{"compound": "bare (110)-oriented tantalum surface", "system": "surface Ta atom (bonded to 2 H and 10 Ta; level with the adsorbate-free surface's top heavy atom; one of 3 alike) beside reacted trisilylamine (split into H3NSi3 (on Ta) and 6 × H (on Ta)), coverage 0.81 per nm²", "method": "PBEsol ΔSCF on r²SCAN+rVV10 geometries", "remark": "its lab check passed, but had no case like this; other products may be lower", "core-level Ta 4f7/2 binding energy (from the Fermi level, calibrated to one measured line) [eV]": 21.97, "core-level Ta 4f7/2 binding-energy shift (relative to the substrate's own line) [eV]": 0.41}